First-principles data

Within r2SCAN, the N-Au pair (N_Si–Au_Si) in Si (charge +1, Cs symmetry, local vibrational mode: the highest of 2) is found to have a harmonic vibrational frequency of 639 cm⁻¹, a harmonic frequency calculated in the 64-atom host supercell with one k-point of 634 cm⁻¹ and a harmonic LVM frequency (defect nitrogen as ¹⁵N instead of ¹⁴N) of 623 cm⁻¹.